- ScSeF (space group Cmcm): MS0 hole mass (harmonic mean over directions) 0.527 m_e